DFT results

Q: What does RPBE//r2SCAN+rVV10 give for the etch step (*Si)2(*SiH)SiF + HF(g) + H2O(g) → (*Si)(*SiH)SiF2 + *SiH + H2O(g) (HF breaking the Si-Si back bond, with H2O as the proton's relay; doped with P; P in place of a subsurface Si, two bonds from the site) on H-terminated Si(100)-(2×1) (one H per dimer atom) (lateral cell size: 1.18 nm²) (remark: r2SCAN+rVV10 missed its lab check on barriers; for very heavy doping, and the dopant's effect is uncertain by about 0.1 eV)?
A: The reverse barrier height measured from the adsorbed product state is 0.96 eV.

Task: estimate the HISS result for an N DB with two Si back bonds near the Si2N2O/(001) Si interface (4.7 Å into the amorphous Si2N2O from interface 2, total charge 0, reaction: N• + H2 → N-H + H) (remark: one path at one site in one model; the released atom ends up bonded, not free; not checked against measurements).
Answer: reverse activation energy 1.08 eV

Q: What does r2SCAN+rVV10 give for the etch step *OH + *OH → *O + H2O(g) (H2O forming from OH and a neighbouring OH; once the site has reacted with 2 HF) on bare RuO2(110) surface (in-plane supercell area: 1.18 nm2) (remark: not checked against measurements; other bonds change too; r2SCAN+rVV10's magnetism here may be an artefact; the initial surface may have a lower form)?
A: The Ea,rev (from the adsorbed products) is 1.35 eV.

Q: What does RPBE//r2SCAN+rVV10 give for the reaction AlMe3 → AlMe2* + Me* (dissociative adsorption) on bare rutile TiO2(110) (1.15 nm² cell) (remark: r2SCAN+rVV10 missed its lab check on barriers; a barrierless path may exist; other bonds change too; sensitive to the slab's thickness)?
A: The reverse activation energy is 0.51 eV.

Task: estimate the r2SCAN+rVV10 result for a Si dangling bond (backed by three Si, a model of the Pb1 centre) near the interface of SiO2 on Si(001) (0.6 Å into the Si from interface 2, total charge 0, reaction: Si-H + H2S → Si-SH + H2) (remark: one path at one site in one model; not checked against measurements).
Answer: reverse activation energy 1.86 eV

Task: estimate the rev-vdW-DF2//r2SCAN+rVV10 result for the etch step *PH2 + *PH → *P + PH3(g) (PH3 forming from PH2 and a neighbouring PH; once the site has reacted with 3 HCl) on bare InP(110) surface (in-plane supercell area: 1.47 nm2) (remark: not checked against measurements; a higher saddle may lie on the way; the initial surface may have a lower form; the reference surface relaxed to a lower form; the saddle covers only a later part of the step; the saddle covers only part of the step).
Answer: Ea,rev (from the adsorbed products) 0.25 eV

Task: estimate the HSE06 result for a dangling bond on an As atom back-bonded to one As, one Ga and one In, near the interface between Al2O3 and In0.5Ga0.5As(001) terminated by As (1.4 Å into the In0.5Ga0.5As from interface 2, the lower As-terminated (001) face of In0.5Ga0.5As against Al2O3, total charge 0, reaction: among the atoms of As-H + HF, a step that breaks As-H, As-H and Al-F and forms As-F and H-H) (remark: one path at one site in one model; a more direct path may be much lower; an end point may not be fully relaxed; more than one step, with one saddle converged; the path dips below its end; not checked against measurements).
Answer: reverse activation energy 0.08 eV

Task: estimate the r2SCAN+rVV10 result for a trivalent silicon defect bonded to two Si atoms and one O atom near the interface of Al-doped HfO2/SiO2 on Si(001) (0.4 Å into the Si from interface 4, the lower (001) face of Si against SiO2, total charge 0, reaction: Si• + H2 → Si-H + H) (remark: one path at one site in one model; the released atom ends up bonded, not free; an end point may not be fully relaxed; more than one step, with one saddle converged; the same calculation in HSE06 missed its lab check).
Answer: reverse activation energy 0.87 eV

Q: What does HSE06-D3(BJ)//r2SCAN+rVV10 give for the etch step (*Ge)2(*GeCl)SiCl + Cl(g) → (*Ge)(*GeCl)SiCl2 + *Ge• (Cl• breaking the Si-Ge back bond, from the Si side) on Si0.5Ge0.5(100)-(2×1), with one Cl on each dimer atom (at a site where one Si atom starts bonded to Cl at 2.04, Ge at 2.38, Ge at 2.39, Ge at 2.46 Å, 1.22 nm² cell) (remark: this method missed its lab check on barriers; a structure isn't fully relaxed; its electronic state is in doubt; one random arrangement of the alloy; semilocal DFT tends to lower or remove radicals' barriers; the saddle may be that of another motion)?
A: The reverse activation energy is 1.31 eV.

Task: estimate the HISS result for a near-interface Si-O bond (regular, non-defective) in SiO2 on polar-face Al0.25Ga0.75N (1.4 Å into the amorphous SiO2 from interface 2, the N face, (000-1), of Al0.25Ga0.75N against SiO2, total charge 0, reaction: Si-O + H2 → Si-H + H-O) (remark: one path at one site in one model; the bonds that change differ from those named; the products have a lower arrangement; not checked against measurements).
Answer: reverse activation energy 1.31 eV

Task: estimate the HSE06-D3(BJ)//r2SCAN+rVV10 result for the reaction O-Al(NMe2)2* + NH3 → O-Al(NH2)(NMe2)* + HNMe2 (co-reactant's ligand exchange; following O-H* + Al(NMe2)3 → O-Al(NMe2)2* + HNMe2; the grafted Al is bonded to one O and one OH of the surface) on α-cristobalite SiO2(101) with a single-silanol density of 4.9 nm⁻² (computational cell spanning 1.63 nm^2) (remark: r2SCAN+rVV10 missed its lab check on barriers; a higher saddle may lie on the way; the saddle covers only a later part of the step; the saddle covers only part of the step).
Answer: Ea,rev (from adsorbed products) 0.18 eV

Q: What does r²SCAN give for an O vacancy near the interface of monoclinic HfO2(001) on amorphous SiO2 (6.0 Å into the amorphous SiO2 from interface 1, total charge 0, reaction: Si-Si + HCl → Si-Cl + H-Si) (remark: one path at one site in one model; not checked against measurements)?
A: The reverse activation energy is 1.92 eV.